Calculated properties

the gas-phase dissociative ionization e⁻ + ZnMe(CF3) → Zn(CF3) + CH3⁺ + 2 e⁻ by r2SCAN-D4//ωB97X-D3(BJ) (remark: not checked against measurements) -> minimum energy thermochemically required for the reaction at 0 K 13.08 eV
CH3OH(ads) → CH2OH(ads) + H(ads) on Ni-terminated δ-Ni2Si(100) (axes b < a < c) by RPBE//rev-vdW-DF2 (remark: not checked against measurements) -> reaction energy at infinite separation of the adsorbed species 0.65 eV
amorphous In-Ga-Zn oxide (In:Ga:Zn = 2:1:2), Zn atom (bonded to 4 O; 3.86 Å from the defect) at an O vacancy (charge 0; the missing O was bonded to 3 In and 1 Ga; nearest metals Ga at 1.6 Å, In at 1.9 Å, In at 2.4 Å, In at 2.4 Å and Ga at 3.5 Å) by r2SCAN (remark: not checked against measurements; a learned potential made the glass; with the core hole its sign may differ) -> Zn 1s XPS binding energy shift (initial-state approximation) referenced to the mean of all Zn sites in the defect-free film 0.52 eV, initial-state ΔBE(Zn 1s) vs. the same atom without the defect 0.27 eV
the gas-phase dissociative ionization e⁻ + Me2NNH2 → NMe2⁺ + NH2 + 2 e⁻, parent molecule: 1,1-dimethylhydrazine by CCSD(T)//ωB97X-D3(BJ) (remark: a ground state's spin is unsure; the ion is taken intact, though it has a lower isomer) -> minimum energy thermochemically required for the reaction at 0 K 11.52 eV
the reaction Ti(N(CH3)2)2Cl2(g) + 3 SiH3N(CH3)2(g) → TiSi2(s) + 5 CH3NCH2(g) + SiCl2(g) + 7 H2(g) by CCSD(T) with measured sublimation enthalpies and rev-vdW-DF2's formation energy of the solid -> ΔH_298K for the reaction 7.45 eV
MoS2 in P63/mmc, cleavage on the (0001) plane, 2H polytype, cut between atomic planes 3.10 Å apart, with S outermost on both sides by r2SCAN+rVV10 (remark: on a k-mesh that may miss the band edges) -> calculated E_g with the two halves rigidly pulled apart by 1.05 Å 1.12 eV, calculated E_g with the two halves rigidly pulled apart by 1.4 Å 1.12 eV, calculated E_g with the two halves rigidly pulled apart by 1.9 Å 1.12 eV, calculated E_g with the two halves rigidly pulled apart by 2.6 Å 1.13 eV, calculated E_g with the two halves rigidly pulled apart by 3.6 Å 1.13 eV
monoclinic hafnium oxide in P2_1/c, fluorine-on-oxygen substitution paired with a nitrogen-on-oxygen substitution (FO–NO), charge -1, spin 1/2, on the O site with 4 Hf at a mean 2.20 Å and the O site with 3 Hf at a mean 2.08 Å, about C1 symmetry, nucleus: Hf with 7 O at 2.05 to 2.23 Å, 3.38 Å from the atom with the most spin by r2SCAN on HSE06 geometries (remark: hardly checked against measurements for such a metal; the orbital term is left out, and may be large; the isotropic part lacks core polarization) -> isotropic hyperfine coupling constant of ¹⁷⁷Hf 12.8 MHz, ¹⁷⁷Hf anisotropic hyperfine parameter b (A∥ = a + 2b) -0.96 MHz
an O vacancy near the interface of amorphous SiO2 on monolayer MoS2, 2.5 Å into the amorphous SiO2 from interface 1, total charge 0, reaction: Si-Si + H2 → Si-H + H-Si by r2SCAN+rVV10 + harmonic transition-state theory (remark: one path at one site in one model; only H's modes are counted; no tunnelling; not checked against measurements) -> H/D KIE for the forward step at 125 °C 1.6, H/D KIE for the forward step at 400 °C 1.8, KIE (k_H/k_D) of the reverse reaction at 125 °C 2.2, KIE (k_H/k_D) of the reverse reaction at 400 °C 1.8
ring → chain transition of a C6 cluster adsorbed on the silicon-terminated (10-12) face of TaSi2, chain-C6: a chain of bare carbon atoms, ring-C6: a ring of bare carbon atoms by harmonic transition-state theory on RPBE//rev-vdW-DF2 (remark: the surface itself rearranges) -> log10 of the forward rate constant in s⁻¹ at 200 °C 7.2, log10 of the forward rate constant in s⁻¹ at 300 °C 8.3, log10 of the forward rate constant in s⁻¹ at 400 °C 9.1, lg(k_rev/s⁻¹) at 300 °C -0.1
gas-phase reaction Al(iPr-amd)(CH3)2 → Al(CH3CH(CH2)NC(CH3)NCH(CH3)CH3)(CH3) + CH4, iPr-amd: N,N'-diisopropylacetamidinate by r2SCAN+rVV10//PBE0-D3(BJ) (remark: the same calculation in ωB97M-V missed its lab check on main-group barriers) -> ΔH‡ at 298 K for one step 261.7 kJ mol⁻¹
tantalum at the Σ5 (310)[001] symmetric tilt grain boundary in fcc copper, substituting for Cu 1.6 Å from the boundary plane, one solute atom per 0.81 nm² by r2SCAN (remark: this method missed its lab check) -> E_seg vs. substitutional solute in bulk Cu (E_seg < 0: segregation favored) -0.35 eV
H2 adsorbed on Ir(111) precovered with 6.8 I per nm², 1.03 nm² cell by rev-vdW-DF2 (remark: this method missed its lab check on clean surfaces; an adsorbed state may be short-lived) -> ΔE_ads (negative for stable adsorption) -0.05 eV, ΔE_ads relative to the clean surface (positive = weaker adsorption) -0.01 eV
HfF4 (100), 1.52 nm² cell by r2SCAN+rVV10 -> slab VBM vs. vacuum -10.83 eV, LUMO energy of the slab with respect to the vacuum level -4.78 eV
a-InGaZnO (In:Ga:Zn = 1:2:1), O atom (bonded to 2 In, 1 Ga and 1 Zn at 1.88 to 2.49 Å), defect-free, quenched sample 2 by HSE06 on r2SCAN geometries (remark: such values missed their lab check; a learned potential made the glass) -> ¹⁷O C_Q -3.99 MHz
a-SiOₓ (x = 1.5, Si44O66 model), reaction Si-Si + NH3 → Si-NH2 + H-Si of one molecule with one Si-Si bond, mean over 3 typical bonds by PBE0-D3(BJ) on r2SCAN+rVV10 geometries (remark: the same calculation in r2SCAN+rVV10 missed its lab check on reaction energies; the glass is a bond-switching model; many such bonds gave no path) -> energy of reaction from the separated gas molecule and glass, negative when energetically favored 0.52 eV
an O dangling bond (backed by one Si) near the interface of SiO2 on Si0.75Ge0.25(001) strained to Si, 5.3 Å into the amorphous SiO2 from interface 1, total charge 0, reaction: O-H + H′2 → O-H′ + HH′ by RPBE (remark: one path at one site in one model; the reactants have a lower arrangement; the same calculation in HSE06 missed its lab check) -> relative energy of the initial configuration (zero: neutral passivated defect alone + gaseous H2) 0.39 eV
monoclinic zirconia, interstitial hydrogen atom (H(i)), charge 0, spin 1/2, about C1 symmetry, nucleus: O with 4 Zr at 2.15 to 2.26 Å, 3.88 Å from the atom with the most spin by DD-PBE0 on HSE06 geometries (remark: this charge is never the stable one) -> isotropic hyperfine parameter a for ¹⁷O -0.72 MHz, A_dip(¹⁷O) (A∥ = A_iso + 2A_dip) -2.88 MHz, nuclear quadrupole coupling constant of ¹⁷O -0.61 MHz, net unpaired spin inside the atomic Voronoi polyhedron 0.031 electrons
gaseous Te(tBu), name: (tert-butyl)tellurium by ωB97M-V//ωB97X-D3(BJ) (remark: not checked against measurements) -> vertical ionization energy 8.03 eV, IE_ad 7.98 eV, vertical electron affinity (VEA) 1.71 eV, adiabatic electron affinity EA_ad 1.77 eV, VDE of the anion 1.78 eV
indium zinc oxide (amorphous, 1 In per 3 Zn), Zn atom (neighbours O at 2.00, 2.00, 2.02 and 2.06 Å; H at 1.84 Å; nearest metal Zn at 2.85 Å; 1.84 Å from the defect) at interstitial H (charge 0; as H on metal; nearest metals Zn at 1.7 Å, Zn at 1.8 Å, Zn at 2.8 Å, Zn at 2.9 Å and In at 2.9 Å) by r2SCAN (remark: a learned potential made the glass; the structure isn't a minimum in HSE06; this form is never the stable one in HSE06) -> local s spin magnetization inside the PAW sphere -0.005 electrons, p spin population ρ_p inside the atom's PAW sphere 0.001 electrons, d-projected spin population within the atomic PAW sphere 0.045 electrons
bare Mo(110) vs. monoclinic ZrO2(-111) hydroxylated to 4.5 nm⁻² bridging OH, initial uptake of MoO2Cl2 with no inhibitor, precursor at 10 Pa by transition-state theory on r2SCAN+rVV10 (no better than guessing on published processes) (remark: this method missed its lab check on sticking probabilities; first steps on ideal surfaces, not a film's selectivity; this approach missed its lab check on selectivity; uptake on Mo(110) may be too high; uptake on ZrO2 may be too high) -> log10(R_Mo(110)/R_ZrO2) for uptake at 250 °C 0.0, log10(R_Mo(110)/R_ZrO2) for uptake at 400 °C 0.0, log10(R_Mo(110)/R_ZrO2) for uptake at 550 °C 0.0
a-InGaZnO (In:Ga:Zn = 4:1:1), In atom (bonded to 5 O and 1 H; to 5 O without the defect; 2.10 Å from the defect) at an O vacancy holding one H (charge +1; as H on metal; the missing O was bonded to 3 In and 1 Zn; nearest metals Zn at 1.9 Å, In at 2.1 Å, In at 2.2 Å, In at 2.4 Å and In at 3.6 Å) by r2SCAN (remark: not checked against measurements; a learned potential made the glass; without the cell's charged background, about 0.2 eV higher per unit of positive charge; with the core hole its sign may differ) -> In 1s XPS binding energy shift (initial-state approximation) referenced to the mean of all In sites in the defect-free film 0.54 eV, initial-state ΔBE(In 1s) vs. the same atom without the defect 0.34 eV
amorphous SiO2 with 4.1 OH per nm², reaction [C11H19O2]* + MoCl5 → Cl* + [C11H19O2]MoCl4 at a full inhibitor layer of 2,2,6,6-tetramethyl-3,5-heptanedione (enol) (bound by Hthd + OH* → C11H19O2* + H2O; 1.4 per nm²), 1.45 nm² cell, gas at 10 Pa by transition-state theory on HSE06-D3(BJ)//r2SCAN+rVV10 (remark: not checked against measurements; from a constrained structure, not a true saddle; one patch of a glass that a learned potential made; the reference layer relaxed to a lower form; the slab has a lower form; with estimated vibrations) -> log10 of the forward rate constant from the adsorbed state (s⁻¹) at 400 °C -18.8
Si–N bond cleavage by F⁻ in the silicon nitride cluster model Si(NH2)3-N(SiH3)2 in aqueous solution, 3 further explicit waters, etchant at 1 mol/L, associative path by DLPNO-CCSD(T)/CBS//B3LYP-D4 plus ωB97M-V/SMD solvation (remark: this method missed its lab check; ωB97M-V's Si-N barriers are far below those from measured etch rates) -> activation free energy at 25 °C (largest rise from the reactants or any earlier minimum) 88.2 kJ mol⁻¹, log10(k_Eyring/s⁻¹) per bond at 25 °C with 1 mol/L etchant -2.7
metathesis reaction TaF5 + Zn(C2H5)2 → Ta(C2H5)F4 + Zn(C2H5)F in the gas phase by ωB97X-D3(BJ) -> ΔS of reaction at 1 bar and 298 K 7.5 J/(mol K), zero-point energy correction to the reaction enthalpy 0.5 kJ mol⁻¹